First-principles data

PBEsol gives rhombohedral Li5HF4 (space group R-3m, No. 166) ((0001) biaxial strain, ε = +4.5%) a m_e* of 0.75 m₀.
HSE06 gives tetragonal NbRh2Co (space group P4/mmm, No. 123) (remark: without LO-TO splitting) a highest optical phonon frequency at Γ of 251 1/cm.
r2SCAN gives tetragonal YOs2Ge2 (space group I4/mmm, No. 139) (remark: without LO-TO splitting) a highest optical phonon frequency at Γ of 272 1/cm.
PBEsol gives orthorhombic calcium orthogermanate (space group Ama2, No. 40) (at the lattice parameters of Sr2GeO4) (remark: doubtful) a hole eff. mass (directional harmonic avg.) of 1.139 m₀.
rev-vdW-DF2 predicts that hexagonal V2MoSe6 (space group P-6m2, No. 187) (+2% [11-20] uniaxial strain, lateral dimensions fixed) has a magnetic moment per atom of 0.19 Bohr magnetons per atom.
r2SCAN predicts that orthorhombic ordered Cs0.5K1.5S (space group Ibam, No. 72) has a computed band gap E_g of 2.56 eV.
TM gives rhombohedral Ge6SnSSe6 (space group R3m, No. 160) (remark: doubtful: the gap is so narrow that the bands may be crossed or inverted) a computed band gap E_g of 0.13 eV.
AM05 predicts that FeAg3F7 (space group Cmmm) (+1.8% shear strain between [100] and [001]) has an electronic density of states near the Fermi level (within about 0.4 eV) of 0.565 states/eV per atom, a spin polarization P close to the Fermi level of 32.24 % and a largest atomic spin magnetic moment of 3.997 Bohr magnetons.
r2SCAN predicts that monoclinic Sn6S5 (space group C2/m, No. 12) (-0.8% strain applied along the [001] axis) has a maximum first-shell S–neighbour separation r_max of 3.384 Å and a mean transverse strain ε_trans of 0.341 %.
LDA predicts that La2Pd4Pt2Ga (space group C2/m) has an electronic density of states near the Fermi level (within about 0.2 eV) of 0.385 states/eV per atom.
optB86b-vdW predicts that monoclinic magnesium metasilicate (space group P21/c, No. 14) ((100) biaxial strain, ε = +1%) has a hole eff. mass (directional harmonic avg.) of 5.985 m₀.
r2SCAN gives monoclinic Cu2ZnSnSe2Te2 (space group C2, No. 5) (+2.25% strain applied along the [001] axis) a maximum first-shell Se–neighbour separation r_max of 2.617 Å and a mean transverse strain ε_trans of -0.821 %.
r2SCAN gives WCoNi2Ge2 (space group P4mm) an electronic density of states near the Fermi level (within about 0.2 eV) of 0.474 states/eV per atom, a spin polarization P close to the Fermi level of -43.31 % and a largest atomic spin magnetic moment of 1.858 Bohr magnetons.
r2SCAN predicts that WC-type zirconium monotelluride (-2.4% strain applied along the [11-20] axis) has an electronic density of states near the Fermi level (within about 0.2 eV) of 0.134 states/eV per atom, a strain-induced change in total energy of 4.554 meV atom⁻¹ and a uniaxial stress (tension positive) of -2.595 GPa.
PET-MAD-S 1.6 (machine-learned potential) predicts that Li2SiF6 (space group P321) has an average volume per atom of 9.6 Å^3/atom.
PBEsol gives tetragonal Ru2CoPtNi2 (space group P4mm, No. 99) (remark: without LO-TO splitting) a highest optical phonon frequency at Γ of 270 1/cm.
HSE06+D3 predicts that C6H6Se4 (space group P21) (at 0.5 GPa) has a computed band gap E_g of 1.64 eV.
r2SCAN predicts that tetragonal Ta12Os3Ru (space group I4/mmm, No. 139) has an E_f of -0.32 eV per atom.
PBEsol gives cubic Cr4AgHgSe8 (space group F-43m, No. 216) (parallel spin configuration) a magnetic moment per atom of 0.79 Bohr magnetons per atom.
PET-MAD-S 1.6 (machine-learned potential) gives Fr2AsOF5 (space group I4mm) a frequency of the lowest Γ-point optical mode (negative values denote imaginary frequencies) of 39.63 1/cm.
LDA gives rhombohedral Mg4Zn3O7 (space group R-3m, No. 166) (ε_biax = -3% in the (0001) plane, all other strains zero) a computed band gap E_g of 2.57 eV.
r2SCAN gives monoclinic Mg5SnSTeSe4 (space group Cm, No. 8) a computed smallest valence-to-conduction band gap at the same k-point of 1.929 eV.
BEEF-vdW predicts that rhombohedral CdFeC2O6 (space group R-3, No. 148) has a computed band gap E_g of 0.00 eV.
PBEsol predicts that tetragonal Lu2IrCo (space group P4/mmm, No. 123) (at the lattice parameters of Sc2IrCo) has a magnetic moment per atom of 0.06 Bohr magnetons per atom.
r²SCAN+rVV10 gives tetragonal CuSn2Zn3O6 (space group P4mm, No. 99) a density ρ of 5.647 g/cm3, an average nearest-neighbor distance of 2.030 Å, a unit cell dimension a of 3.853 Å, a lattice parameter c of 11.75 Å and an average of the 4 shortest interatomic distances from the Cu site of 1.948 Å.
PBEsol gives monoclinic Mn7In2O6 (space group C2/m, No. 12) an electronic density of states near the Fermi level (within about 0.4 eV) of 0.522 states/eV per atom, a spin polarization P close to the Fermi level of -19.63 % and a largest atomic spin magnetic moment of 3.394 Bohr magnetons.
r2SCAN gives orthorhombic Ba2Pd3As3 (space group Immm, No. 71) an electronic density of states near the Fermi level (within about 0.4 eV) of 0.350 states/eV per atom.
LDA predicts that monoclinic MgCu2Cl6 (space group C2/m, No. 12) (remark: doubtful: it includes the strain energy of another functional's geometry) has an E_f of -1.16 eV per atom.
SevenNet-l3i5 (machine-learned potential) gives trigonal GaAl2As3 (space group P3m1, No. 156) an average volume per atom of 23.7 Å^3/atom.
r2SCAN gives CoPt2AgAl4 (space group Pmmm) an E_f of -0.63 eV per atom.
WC predicts that tetragonal MnCo4Pd4 (space group I4/mmm, No. 139) has a magnetic moment per atom of 1.33 Bohr magnetons per atom.
PET-OMAD-S (machine-learned potential) gives monoclinic HfSn2TiS8 (space group C2/m, No. 12) (remark: without LO-TO splitting) a highest optical phonon frequency at Γ of 331 1/cm.